Simulation summary

compound & space group & system & functional & density of states within about 0.2 eV of the Fermi level [states/eV per atom] \\
\hline
monoclinic TiHfTaSe$_{6}$ & Cm & nanosheet, 1L & r2SCAN+D3(BJ)+SOC & 0.409 \\